Calculated properties

Compound	Case	Method	Mean net Bader charge of Y [e]	Mean net Bader charge of Hf [e]	Mean net Bader charge of V [e]	Mean net Bader charge of O [e]
monoclinic HfO2, space group P21/c, with Y on 9.38% and V on 9.38% of cation sites	zero stress, one Hf26Y3V3O64 special quasirandom structure (SQS)	r2SCAN+rVV10	2.23	2.72	2.37	-1.32